BaPt2Bi2 (P21/m) by r2SCAN → mean energy of a set of vacancies 0.76 eV
HfTe4 (P4/mcc) by r²SCAN+rVV10 → density 7.31 g/cm³, energy above competing phases 20 meV/atom, cohesive energy 3.92 eV/atom, states at Fermi level 0.20 per eV per atom
Zr2IrAl3 (P63/mmc) by PBEsol → volume 16.7 Å³ per atom
La2IrGa (100) surface (P21/m) by r2SCAN → work function 3.05 eV
Mn3WSe6 (R3) by r2SCAN → bulk modulus 50 GPa
Zr4RhCu (P4/mmm) by r2SCAN → bulk modulus 125 GPa
LiCuO (I4/mmm) by HSE06 → calculated least direct gap 2.99 eV
Cs3(CO3)Cl (Pnma) by HSE06 → calculated band gap 4.42 eV
Sr2RhO3 (Immm), interstitial He atom (He_i) by r2SCAN → binding energy of one added He atom -1.18 eV, volume that one added He atom takes up 4.9 Å³, change of the cell's net moment with one He atom added 0.00 μB
AgFe(SeO3)2 (Pna21), neutral Fe vacancy by r²SCAN+U → change of the net moment by a vacancy 4 μB
ZnV2O6 (C2/m) by HSE06 → net moment 0.00 μB per atom
Ni2AlSi3 (P-4m2) by r2SCAN → net moment 0.00 μB per atom
Mo3N2 (R-3m), dilute solid solution of silver by r2SCAN → heat of solution of Ag 2.26 eV, heat of solution of Ag at saturation 2.26 eV, change of volume by one atom of Ag 1.7 Å³
Cu10Hg3Zn2Sn5S20 (C2) by r2SCAN → volume 20.7 Å³ per atom
La4AsTe7 (P-4m2) by r2SCAN → elongation of the equilibrium shape 1, flatness of the equilibrium shape 1.215, mean surface energy of the equilibrium shape 0.40 J/m², formation energy of a 5 nm particle -1.473 eV per atom, sphericity of the equilibrium shape 0.87
orthorhombic ZnTa2O6 by HSE06 → calculated least direct gap 4.78 eV, calculated band gap with spin-orbit coupling 4.67 eV, density 8.50 g/cm³, energy above competing phases -5 meV/atom [experiment: band gap 4.36 eV]